monoclinic C₁₀H₁₆BrN₃ (Cc, no. 9) was studied in r2SCAN+rVV10, where its K_0 equals 11 GPa.

Within DFT (r2SCAN), Ti2Rh3In2 (R-3m) is found to have a plasma energy of 3.36 eV, a v_F,rms of 4.45 ×10⁵ m/s, a product of resistivity and mean free path of 21.4 ×10⁻¹⁶ Ω m², a minimum plasma energy ħω_p of 3.11 eV, a largest principal plasma frequency of 3.80 eV and a ρλ along the most favorable axis of 17.1 ×10⁻¹⁶ Ω m².

orthorhombic BaRuOF₄ (Pbcm, no. 57) was studied in DFT (r2SCAN), where its m*_h,a equals 22 m_0 and its effective mass of holes in the c direction equals 34 m_0.

Within r2SCAN+rVV10, orthorhombic magnesium platinum selenide (MgPtSe₂) (Immm, no. 71) is found to have a shear elastic modulus of 24.6 GPa, a Young's modulus of elasticity of 60.0 GPa, a Poisson's ratio ν of 0.22, a ρ_calc of 6.94 g cm⁻³, an inverse volume compressibility of 27.0 GPa and an elastic anisotropy index Aᵁ of 3.1.

Within DFT (r2SCAN), TaNi15Cu4 (P4/mmm) is found to have a total spin moment M_spin with spin–orbit coupling (SOC) of 6.47 μB per formula unit.

hexagonal intermetallic YNi₂Ga₃ (P6/mmm, no. 191) was studied in DFT (r2SCAN), where its L* equals 79, its a* equals 1, its b* equals 10 and its chroma (C*_ab) equals 10.

Within r2SCAN+rVV10, hexagonal lanthanum bismuth telluride (La₁₀Bi₃Te₃) (P6̄2m, no. 189) is found to have a bandwidth of hyperbolic dispersion of 0.00 eV and an average interband ε₂ between 800 and 2500 nm of 27.

Within r2SCAN+U+rVV10, monoclinic RbMnICl₆ (Cm, no. 8) is found to have a hole effective mass at 13° from the normal to the ab plane of 3.1 m_0, a m_h* along b of 3.2 m_0 and a hole eff. mass (13° from a) of 5.2 m_0.

orthorhombic intermetallic Y₁₁Ni₄Al₉ (Cmmm, no. 65) was studied in DFT (r2SCAN), where its ρλ along the worst axis equals 68.9 ×10⁻¹⁶ Ω m².

Within r2SCAN+U, monoclinic Sr₂FeMoO₆ (strontium iron molybdenum oxide) (C2/m, no. 12) is found to have a real dielectric function ε_1(633 nm) of 3.8 and an absorptive part ε_2 of the complex permittivity for 633 nm light of 0.39.

Within DFT (r2SCAN), orthorhombic Sr(OH)F (strontium hydroxide fluoride) (Pmn2₁, no. 31) is found to have an abs(C_Q) for O of 7.62 MHz, a maximum oxygen nuclear quadrupole resonance (NQR) frequency of 2.28 MHz, a principal EFG component V_zz at the H site of 4.09 ×10²¹ V/m², a H quadrupolar asymmetry parameter η_Q of 0.02, an abs(C_Q) for H of 0.283 MHz and a maximum hydrogen nuclear quadrupole resonance (NQR) frequency of 0.214 MHz.

Within DFT (r2SCAN), Zr8Ti (I4/mmm) is found to have a ρλ along the worst axis of 8.69 ×10⁻¹⁶ Ω m².

Within DFT (r2SCAN), orthorhombic praseodymium aluminum germanide (Pr₂Al₃Ge₄) (Cmce, no. 64) is found to have a ⟨V_Bader⟩(Pr) of 20.7 Å³, a ⟨V_Bader⟩(Al) of 10.5 Å³ and a ⟨V_Bader⟩(Ge) of 27.7 Å³.

Within DFT (r2SCAN), monoclinic scandium hafnium titanium nitride (ScHf₂Ti₃N₆) (C2/m, no. 12) is found to have a calculated bandgap of 0.0 eV.

monoclinic calcium aluminum tantalum oxide (CaAlTaO₅) (P2₁/c, no. 14) was studied in DFT (r2SCAN), where its average Bader charge of Ca equals 1.65 e, its average Bader charge of Al equals 2.56 e, its average Bader charge of Ta equals 3.08 e and its average Bader charge of O equals -1.46 e.

triclinic lanthanum tantalum tungsten oxide (La₇Ta₃W₄O₃₀) (P1̄, no. 2) was studied in DFT (r2SCAN), where its shortest W–O bond length equals 1.79 angstrom, its shortest Ta–O bond length equals 1.86 angstrom and its shortest La–O bond length equals 2.40 angstrom.